Simulation summary

| Compound | Symmetry | System | Theory | Remark | Result |
|---|---|---|---|---|---|
| HfO2 | Pca21 | N on O's site next to N on O's site, charge -1, spin 1/2, on the O site with 3 Hf at a mean 2.10 Å and the O site with 4 Hf at a mean 2.18 Å, about C1 symmetry, nucleus: O with 3 Hf at 2.02 to 2.16 Å, 2.71 Å from the atom with the most spin | r2SCAN on HSE06 geometries | this charge is never the stable one; the electron may be partly the host's own | quadrupole coupling eQVzz/h of ¹⁷O 1.74 MHz; net spin on the atom (in its Voronoi cell) 0.032 electrons |
| interstitially incorporated In in amorphous Ta50N32O18 | - | relaxation started from the biggest holes in the network, averaged over sites | PBEsol on r2SCAN geometries | not checked against measurements; a learned potential made the glass | solution energy (against bulk In) 1.61 eV |
| Ga2O3 with an amorphous structure | - | O atom (neighbours Ga at 1.78 Å (which has 4 O), Ga at 1.81 Å (4 O); 3.04 Å from the defect) at an O vacancy with one H 2.5 Å away (charge -1; as H on metal; the missing O was bonded to 3 Ga; the metals nearest to the vacant site are Ga at 1.1 Å, Ga at 1.6 Å, Ga at 2.5 Å, Ga at 3.1 Å and Ga at 3.4 Å) | r2SCAN ΔSCF | not checked against measurements; a learned potential made the glass; metals trap two of the electrons; without the cell's charged background, about 0.2 eV higher per unit of positive charge | core-level O 1s binding-energy shift (relative to its element's mean in the defect-free film) -0.88 eV |
| reaction WCl6(g) + 2 (CH3)2NNH2(g) → W(s) + 2 CH3NCH2(g) + N2(g) + 6 HCl(g) | - | - | ωB97M(2) with measured sublimation enthalpies | the same calculation in ωB97M-V missed its lab check | reaction enthalpy at 298 K 0.39 eV |
| scission of the Sn-O bond of Sn(OH)3-OGa(OH)2(H2O) by H3PO4 in aqueous medium, with Sn(OH)3-OGa(OH)2(H2O) a cluster model of an oxide of In, Ga, Zn or Sn such as IGZO or ITO | - | 3 additional explicit waters, etchant concentration 1 mol/L, via initial coordination of the entering group to the metal | PBE0-D3(BJ)/SMD//B3LYP-D4 | this method missed its lab check; includes the metal's uptake of water; the metal may hold too few waters; forms with a further bridge, which can be much lower, were left out | Gibbs energy of the reactant complex relative to the separated reactants (25 °C) -67.4 kJ/mol; Gibbs energy of the first transition state relative to the separated reactants (Sn-O forms, 25 °C) -44.6 kJ/mol; Gibbs energy of the intermediate relative to the separated reactants (with the bond whole and a new group other than water on the metal, 25 °C) -101.1 kJ/mol; Gibbs energy of the second transition state relative to the separated reactants (Sn-O breaks and 2 H transfers, 25 °C) -39.7 kJ/mol; Gibbs energy of the product complex relative to the separated reactants (25 °C) -77.4 kJ/mol |
| an adatom of Fe on free-standing monolayer h-BN | - | - | hybrid DFT (HSE06) | - | most stable charge with Fermi level in mid gap 0.00 e; highest stable charge 1 e; lowest stable charge -1 e |
| amorphous In-Ga-Zn oxide (In:Ga:Zn = 2:1:2) | - | Ga atom (bonded to 5 O; 3.90 Å from the defect) at an O vacancy holding two H (charge +2; as one H on metal and a hydroxyl; the missing O was bonded to 2 In and 1 Zn; nearest metals In at 1.8 Å, Zn at 2.5 Å, Zn at 2.7 Å, In at 2.8 Å and Zn at 3.2 Å) | LAK on r2SCAN geometries | such values missed their lab check; a learned potential made the glass; the structure isn't a minimum in HSE06; includes a lasting rearrangement of the glass | quadrupole coupling C_Q of ⁷¹Ga -17.5 MHz |
| MgZnSe2 | P-4m2 | interstitial Al, an ordered alloy, with the pure elements as reservoirs | hybrid DFT (HSE06) | a lower state may be missing; not checked against measurements | formation energy with Fermi level in mid gap 1.85 eV; most stable charge with Fermi level in mid gap 3 e; formation energy with Fermi level at valence band top (charge +3) -2.56 eV; formation energy with Fermi level at valence band top (charge +1) 1.11 eV; formation energy with Fermi level at valence band top (charge 0) 3.75 eV; formation energy with Fermi level at valence band top (charge -1) 6.54 eV |
| reaction Ni(cyclo[C(CHCH3)CHCHCHCH])(EtCp)* → Ni(EtCp)* + cyclo[C(CHCH3)CHCHCHCH]* on Ni/Si-terminated NiSi(010) (axes b < a < c) | - | - | harmonic transition-state theory on optB88-vdW//rev-vdW-DF2 | the same calculation in rev-vdW-DF2 missed its lab check on barriers; the surface itself rearranges | log10 of the backward rate constant in s⁻¹ (300 °C, per site at unit coverages) -1.8 |
| amorphous mixed oxide of indium, gallium and zinc in the atomic proportions 1:2:1 | - | O atom (bonded to 1 In, 1 Ga and 2 Zn at 1.96 to 2.11 Å), sample 8, generated by quenching, no defect introduced | HSE06 on r2SCAN geometries | such values missed their lab check; a learned potential made the glass | quadrupole coupling C_Q of ¹⁷O -1.17 MHz |
| homogeneous gas-phase protolytic reaction between WBr2F3 and HF producing WBrF4 and HBr | - | - | ωB97M-V//ωB97X-D3(BJ) | - | Eckart tunneling factor at the highest transition state (100 °C) 1; Eckart tunneling factor at the highest transition state (200 °C) 1; Eckart tunneling factor at the highest transition state (300 °C) 1; Eckart tunneling factor at the highest transition state (400 °C) 1 |
| O on N's site with added H near the interface of Al2SiO5 on GaN(0001) | - | 4.1 Å into the GaN from interface 1, the Ga face, (0001), of GaN against Al2SiO5 | HISS | one site in one model; its depth differs with its charge; not checked against measurements | binding energy (positive if bound) relative to a free H atom (Fermi level at the VBM of GaN) 3.69 eV; binding energy (positive if bound) relative to a free H atom (Fermi level at mid-gap of GaN) 1.67 eV |
| hexagonal GeO2 | - | substitutional Li impurity at the Ge site (Li_Ge) | r2SCAN with HSE06 band edges | the host's gap may be too narrow; the carriers probably lie mostly on the host's atoms | transition level above valence band (-1/-2) 3.69 eV; transition level below conduction band (-1/-2) 1.80 eV |
| Co(CH2CHCH2) adsorbed on Co/Si-terminated CoSi2(110) | - | - | r2SCAN+rVV10//rev-vdW-DF2 | the same calculation in rev-vdW-DF2 missed its lab check | formation energy (against Co(s), CH4(g) and H2(g)) 1.73 eV |
| solid Lu(C13H32N3Si2)(hmds)2 (C13H32N3Si2 has SMILES CC(C)N=C([N-]C(C)C)N([Si](C)(C)C)[Si](C)(C)C) | - | hypothetical P21/c molecular crystal with 4 formula units in the primitive cell, packing taken from the Ce analog | rev-vdW-DF2 | this method missed its lab check on differences between like compounds; this functional's sublimation energies depend on the pseudopotentials | static sublimation energy (no vibrations) 164.7 kJ/mol; sublimation enthalpy at 298 K (estimated as the static energy minus 2RT) 159.8 kJ/mol; energy to separate the crystal into unrelaxed molecules 177.8 kJ/mol; energy change of a free molecule on relaxing from its shape in the crystal -13.1 kJ/mol |
| clean gold (111) surface | - | ordered monolayer of the phosphonic acid C6H6F9O3P (R-PO(OH)2 → RPO3H* + ½ H2, R = 1H,1H,2H,2H-perfluorohexyl), 3.43 molecules/nm², 1 per cell | BEEF-vdW on rev-vdW-DF2 geometries | not checked against measurements; without the herringbone reconstruction | reaction energy per molecule (from the uncoated surface and the gas, negative if favourable) -0.46 eV; work function of the uncoated surface 5.35 eV |